| Formula | Symmetry | Case | Functional | Remark | Result |
|---|---|---|---|---|---|
| In3Ga2PSb4 | R3m, #160 | bismuth-on-antimony substitution (Bi_Sb) (site 2 of 4), 1-in-16 replacement | r2SCAN | - | electronic density of states near the Fermi level (within about 0.4 eV) 0.080 states/eV per atom |
| Sr3Zn2Sn2 | Immm, #71 | neutral native tin interstitial (Sn_i), supercell of 35 atoms | PBEsol | - | electronic density of states near the Fermi level (within about 0.4 eV) 0.481 states/eV per atom |
| SrZnSn | P63/mmc, #194 | - | r2SCAN | - | electronic density of states near the Fermi level (within about 0.4 eV) 0.251 states/eV per atom |
| Ca2AlO4 | I4/mmm, #139 | neutral native calcium interstitial (Ca_i), supercell of 35 atoms | r2SCAN | - | electronic density of states near the Fermi level (within about 0.4 eV) 0.608 states/eV per atom |
| BaMnPF | P4/nmm, #129 | - | PBEsol | - | electronic density of states near the Fermi level (within about 0.4 eV) 0.590 states/eV per atom; spin polarization P close to the Fermi level -60.31 %; largest single-site spin moment (m_max) 1.247 μB |
| Sc6PtBi2 | P31m | - | MS2 | - | electronic density of states near the Fermi level (within about 0.4 eV) 1.136 states/eV per atom |
| PtNi2CuAl4 | P4mm | Cd substituting for Al (next to 6 Al and 8 Ni), 1 in 16 | HSE06 | - | electronic density of states near the Fermi level (within about 0.4 eV) 0.266 states/eV per atom |
| Hf2TiV2Se10 | P-3m1, #164 | neutral interstitial lithium (Li_i), supercell of 45 atoms | rVV10 | - | electronic density of states near the Fermi level (within about 0.4 eV) 0.514 states/eV per atom; spin polarization P close to the Fermi level 52.68 %; cell spin magnetic moment 6.707 μB; largest single-site spin moment (m_max) 1.301 μB |
| Sr3Si5 | P31m | Ge substituting for Si (8-fold site), 1 in 15 | HSE06 | - | electronic density of states near the Fermi level (within about 0.4 eV) 0.258 states/eV per atom |
| Pt5Cu | Cmmm, #65 | neutral vacancy on the platinum sublattice (V_Pt) (site 1 of 3), supercell of 36 atoms | vdW-DF-C09 | - | electronic density of states near the Fermi level (within about 0.4 eV) 1.128 states/eV per atom |
| Ca2Pd3AuGa4 | P-4m2, #115 | neutral palladium-on-gallium antisite (Pd_Ga) (site 3 of 3), supercell of 30 atoms | r²SCAN+SOC | - | electronic density of states near the Fermi level (within about 0.4 eV) 0.446 states/eV per atom |
| B1 LuS | - | - | SCAN+rVV10 | - | electronic density of states near the Fermi level (within about 0.4 eV) 0.373 states/eV per atom |
| Nb4AlC2 | Cmcm, #63 | tin-on-aluminum substitution (Sn_Al), 1-in-4 replacement | r2SCAN | - | electronic density of states near the Fermi level (within about 0.4 eV) 0.420 states/eV per atom |
| ScPt12Sn3 | P4/mmm, #123 | neutral vacancy on the tin sublattice (V_Sn) (site 2 of 2), supercell of 32 atoms | r2SCAN | - | electronic density of states near the Fermi level (within about 0.4 eV) 0.568 states/eV per atom |
| CaGa4 | Fmmm, #69 | - | optB88-vdW | - | electronic density of states near the Fermi level (within about 0.4 eV) 0.234 states/eV per atom |
| ScFe2Pt9 | P4/mmm, #123 | cobalt-on-platinum substitution (Co_Pt) (site 4 of 4), doped with 11.1% cobalt | PBEsol+SOC | not the ground state | electronic density of states near the Fermi level (within about 0.4 eV) 0.866 states/eV per atom; cell spin magnetic moment 10.08 μB; largest single-site spin moment (m_max) 3.229 μB; largest orbital moment magnitude on any atom 0.068 μB |
| LaIr2SnGe | P4/nmm, #129 | - | r²SCAN+SOC | - | electronic density of states near the Fermi level (within about 0.4 eV) 0.531 states/eV per atom |
| Pd5GaP | P4/mmm, #123 | aluminum-on-gallium substitution (Al_Ga), 1-in-4 replacement | HSE06 | - | electronic density of states near the Fermi level (within about 0.4 eV) 0.122 states/eV per atom |
| Nb6NiAu | Pm-3, #200 | cobalt-on-nickel substitution (Co_Ni), 1-in-4 replacement | AM05 | - | electronic density of states near the Fermi level (within about 0.4 eV) 1.174 states/eV per atom |
| HfTa2Nb2C5 | R-3m, #166 | zirconium-on-tantalum substitution (Zr_Ta), 1-in-8 replacement | r²SCAN+D3(BJ) | - | electronic density of states near the Fermi level (within about 0.4 eV) 0.278 states/eV per atom |
| Sr2CaAu2 | P4/mbm | - | r²SCAN+SOC | - | electronic density of states near the Fermi level (within about 0.4 eV) 0.574 states/eV per atom |
| SrPt3 | R-3m | neutral O interstitial, 36-atom cell | r2SCAN | - | electronic density of states near the Fermi level (within about 0.4 eV) 0.523 states/eV per atom |
| Hf2Ni | I4/mcm, #140 | copper-on-nickel substitution (Cu_Ni), doped with 12.5% copper | PBEsol | - | electronic density of states near the Fermi level (within about 0.4 eV) 1.107 states/eV per atom |
| Ca2ScRh7P3 | I-4m2, #119 | lanthanum-on-calcium substitution (La_Ca), 1-in-4 replacement | HSE06 | - | electronic density of states near the Fermi level (within about 0.4 eV) 0.455 states/eV per atom |
| SrAuAs | P-6m2 | neutral Au-on-As antisite, 24-atom cell | PBEsol | - | electronic density of states near the Fermi level (within about 0.4 eV) 0.293 states/eV per atom |
| Ru4IrNiAl4 | P4mm, #99 | neutral vacancy on the ruthenium sublattice (V_Ru) (site 1 of 4), supercell of 40 atoms | PBEsol | - | electronic density of states near the Fermi level (within about 0.4 eV) 0.810 states/eV per atom |
| SrCaAg2 | Pmma, #51 | neutral vacancy on the strontium sublattice (V_Sr), supercell of 32 atoms | PBEsol | - | electronic density of states near the Fermi level (within about 0.4 eV) 0.550 states/eV per atom |
| Pt2S2SeTe | Cm | - | r2SCAN | doubtful: the average over energy may be far from the value at the Fermi level itself, and can even change the other way | electronic density of states near the Fermi level (within about 0.4 eV) 0.174 states/eV per atom |
| AlB2-type ScB2 | P6/mmm | Mg substituting for Sc, 1 in 8 | PBEsol | - | electronic density of states near the Fermi level (within about 0.4 eV) 0.273 states/eV per atom |
| BaMg2Ge2 | I4/mmm, #139 | - | optB88-vdW | - | electronic density of states near the Fermi level (within about 0.4 eV) 0.340 states/eV per atom |
| Ca2Pd4Ga3Sn | P-4m2, #115 | neutral vacancy on the gallium sublattice (V_Ga) (4-fold site), supercell of 30 atoms | PBEsol | - | electronic density of states near the Fermi level (within about 0.4 eV) 0.499 states/eV per atom |
| WAl5 | P-1, #2 | neutral vacancy on the tungsten sublattice (V_W), supercell of 36 atoms | r2SCAN | - | electronic density of states near the Fermi level (within about 0.4 eV) 0.278 states/eV per atom |